Computed values

Crystal & Case & Method & Remark & E$_{c}$(0.33 of Γ→Z) − E$_{CBM}$ in the undoped host [eV] & Δ(E$_{valley}$ − E$_{CBM}$) on doping for the conduction valley at fraction 0.33 from Γ toward Z [eV] \\
\hline
arsenic-doped Si$_{3}$Ge (P-4m2) containing 3.8×10²⁰ cm⁻³ of substitutional As_Si (1.04% of that sublattice) & ordered alloy, neutral dopants (periodic supercell), site neighbored by 2 Si and 2 Ge, pristine r2SCAN lattice, site symmetry mm2, spin-orbit coupling excluded & LAK on r²SCAN geometries & not checked against measurements; another form is close in energy, and other methods may prefer it & 0.156 & -0.011 \\
Si3Ge (P-4m2) with Pb on 12.5% of the Ge sites (1.5×10²¹ cm⁻³) & ordered alloy, periodic array of neutral dopants, at the undoped r2SCAN lattice, no spin-orbit coupling & TASK on r²SCAN geometries & not checked against measurements & 0.254 & 0.111 \\